Simulation summary

* AlZn3Y4 [R-3m]: PBEsol mean atomic volume 22 A^3/atom
* Y3PSbAs [C2/m]: BEEF-vdW (remark: doubtful: it includes the strain energy of another functional's geometry) formation enthalpy -1.4 eV per atom
* BiZr4Y4Sb3 [Amm2]: r2SCAN mean atomic volume 26 A^3/atom
* YSI [Pmmn], two-dimensional structure, 1-layer: HSE06+D3 calculated E_g (direct) 3.817 eV, hole effective mass (harmonic mean over directions) 0.451 mₑ
* PtIr3(110) [P4/mmm], film 5.8 angstroms in thickness: PBEsol E_vac − E_F 5.6 eV
* Hf2ZrIrAu2Al3 [Amm2], (010) surface, 11.6 Å film: PBEsol DOS within ~0.2 eV of E_F 0.558 states/eV per atom
* MnSc2TeO8 [Cmmm], neutral O vacancy defect (Vac(O)) (next to 1 Mn and 2 Sc), 24-atom supercell: r2SCAN mean outward relaxation of the nearest neighbours around the defect 0.175 angstrom, largest displacement of a host atom 0.313 angstrom
* Sc2OS2 [P4/nmm]: r2SCAN+D3(BJ) unit cell dimension a 3.621 angstrom, unit-cell parameter c 13.02 angstrom, crystallographic density D_x 3.308 g/cm^3, average nearest-neighbor distance 2.290 angstrom, average distance from Sc to its 4 nearest neighbors 2.309 angstrom